compound & case & theory & remark & result \\
\hline
otherwise H-covered Si(111) & reaction BH3(g) → BH2* + H* (dissociative adsorption) at two neighbouring top atoms (bare Si and bare Si), 1.15 nm² cell & HSE06-D3(BJ)//r2SCAN+rVV10 & not checked against measurements & adsorption energy before reaction (negative if bound) -1.29 eV; reaction energy (from the separated reactants to the product) -2.32 eV \\
α-cristobalite SiO$_{2}$(101) slab with 4.9 single Si–OH groups per square nanometer of surface & reaction O-H* + TiBr4 → O-TiBr3* + HBr (first ligand exchange), periodic cell with a 1.63 nm² cross section & HSE06-D3(BJ)//r2SCAN+rVV10 & not checked against measurements & adsorption energy before reaction (negative if bound) -0.84 eV; reaction energy (from the separated reactants to the separated products) -0.44 eV; reaction energy (from the separated reactants to the adsorbed products, before desorption) -0.90 eV; desorption energy of the gaseous product 0.46 eV \\